Simulation summary

rutile tin(IV) oxide (space group P4₂/mnm), Zn(Sn) center, charge 0, spin 1, about C2v symmetry, nucleus: O with 2 Sn at 2.03 Å and 1 Zn at 2.08 Å, 2.92 Å from the atom with the most spin, mean of 2 alike by DFT-HSE06 (remark: a lower, rearranged state exists) → ¹⁷O principal hyperfine coupling constant (smallest in magnitude) 0.52 MHz, principal component of A(¹⁷O) with the second-largest magnitude -1.28 MHz, ¹⁷O HFC principal value Aii (greatest in magnitude) -6.18 MHz, core-polarization contribution to the ¹⁷O isotropic hyperfine coupling constant 2.12 MHz
theta-aluminium oxide (space group C2/m), Mg(Al)–Hᵢ, charge +1, spin 1/2, on the Al site with 6 O at a mean 1.93 Å, about C1 symmetry, nucleus: O with 3 Al at 1.76 to 1.90 Å, 2.94 Å from the atom with the most spin by DFT-HSE06 (remark: HSE06, which gave the structure, may spread the hole too far) → ¹⁷O principal hyperfine coupling constant (smallest in magnitude) 0.48 MHz, principal component of A(¹⁷O) with the second-largest magnitude 0.56 MHz, ¹⁷O HFC principal value Aii (greatest in magnitude) -21.1 MHz, core-polarization contribution to the ¹⁷O isotropic hyperfine coupling constant 5.78 MHz